First-principles data

With r²SCAN+rVV10, we obtain for Na4Bi2Te (C2/m, monoclinic) a calculated density of 5.09 g/cm³, a decomposition energy ΔEd (compound minus competing phases) of 46 meV atom⁻¹, a cohesive energy (E_coh) of 2.38 eV/atom and an electronic density of states at the Fermi level N(EF) of 0.15 per eV per atom.

Calculations on ordered CsAuTe0.5S0.5 (Pmm2, orthorhombic) with r2SCAN yield a calculated density of 5.89 g/cm³, a decomposition energy ΔEd (compound minus competing phases) of 18 meV atom⁻¹ and a cohesive energy (E_coh) of 3.09 eV/atom.